Simulation summary

rev-vdW-DF2 predicts that WReSe4 (space group P-6m2) has a mean atomic volume of 20.4 Å^3/atom.
LAK predicts that AsSb3STe5 (space group R3m) (remark: doubtful: it includes the strain energy of another functional's geometry) has an enthalpy of formation of 0.05 eV per atom.
PBE gives ordered Sn0.5Ge0.5O2 (space group P21/c) (+2% biaxial strain parallel to (001)) a hole conductivity effective mass (directional harmonic mean) of 1.674 m₀, a total energy per atom referenced to zero strain of 7.132 meV per atom and an average in-plane stress (σxx + σyy)/2 (tensile > 0) of 5.212 GPa.
MACE-MPA-0 (machine-learned potential) predicts that MgZnSi2Sb4 (space group I-4) has a bulk modulus B of 47 GPa.